Simulation summary

formula, symmetry, functional, bulk elastic modulus [GPa]
Hf-Mn compound HfMn2, "P63/mmc, #194", r2SCAN meta-GGA, 93
WMo7(P2O7)8, "P-1, #2", r2SCAN+U, 60